First-principles data

When Na on Nb's site in amorphous Ni60Nb40 (mean over sites) is calculated with PBEsol on r2SCAN geometries (remark: not checked against measurements; a learned potential made the glass; only 1 site gave a value; sites were chosen for an easy hop of the host's atom), the dopant–vacancy pair binding energy, adjacent Nb vacancy, positive if attractive is -0.07 eV and the vacancy exchange barrier with a neighboring Nb vacancy is 0.24 eV.
We ran RPBE on r2SCAN geometries on Zr at an Nb site in a-Ni<sub>60</sub>Nb<sub>40</sub> (mean value over the sites sampled) (remark: not checked against measurements; a learned potential made the glass; only 2 sites gave a value; sites were chosen for an easy hop of the host's atom) and found that its dopant–vacancy pair binding energy, adjacent Nb vacancy, positive if attractive is 0.15 eV and its vacancy exchange barrier with a neighboring Nb vacancy is 0.41 eV.